Computed values

Compound	Space group	Method	Result
triclinic C₁₀H₉CdNO₈	P1̄	r2SCAN+rVV10	B/G ratio 2.17; longitudinal acoustic velocity 3.62 km/s; shear-wave speed cs 1.93 km/s; mean sound velocity vm 2.16 km/s; characteristic Debye temperature Θ 302 K; minimum lattice thermal conductivity κ_min 0.92 W/mK
In2Ti3S8	C2/m	r²SCAN	rigidity modulus 27.2 GPa; Young's modulus E 72.2 GPa; Poisson's ratio 0.32; volumetric mass density 3.77 g/cm^3; bulk modulus −V(∂P/∂V) 68.2 GPa; Ranganathan–Ostoja-Starzewski anisotropy index 0.93